Calculated properties

formula	space group	system	method	remark	result
MgHgZnTe3	Imm2	-2% [010] uniaxial strain	PET-OMAD-S (machine-learned potential)	-	E_strain 1.667 meV per atom; uniaxial stress (+ tensile, − compressive) -0.825 GPa
Ni2Ag3Cu2Ga	Pmmm	under biaxial strain of -3% in the (001) plane, other dimensions fixed	vdW-DF-cx	doubtful: it includes the strain energy of another functional's geometry	E_strain -10.54 meV per atom
ordered Mg0.25Zn0.75O	I-42m	(001) biaxial strain, ε = -1.5%	PET-OMAD-S (machine-learned potential)	-	E_strain 1.750 meV per atom; average in-plane stress (σxx + σyy)/2 (tensile > 0) -1.610 GPa
Na2PtO2	Immm	(001) biaxial strain, ε = -1.2%	PET-OMAD-S (machine-learned potential)	-	E_strain 1.573 meV per atom; average in-plane stress (σxx + σyy)/2 (tensile > 0) -1.738 GPa
RhCuAl4	I422	+1% [001] uniaxial strain	PET-OMAD-S (machine-learned potential)	-	E_strain 0.596 meV per atom; uniaxial stress (+ tensile, − compressive) 1.251 GPa
K2TaNbO6	P4/mmm	+4.5% [100] uniaxial strain	LDA	-	E_strain 29.86 meV per atom; uniaxial stress (+ tensile, − compressive) 16.11 GPa
ordered Ge0.5Si0.5S2	I-4	+3.6% [110] uniaxial strain, lateral dimensions fixed	RPBE	-	E_strain 2.276 meV per atom; uniaxial stress (+ tensile, − compressive) 1.039 GPa
Cd5SeTe4	R3m	-1.6% biaxial strain in the (0001) plane	GGA-PBE	-	E_strain 3.845 meV per atom; average in-plane stress (σxx + σyy)/2 (tensile > 0) -1.104 GPa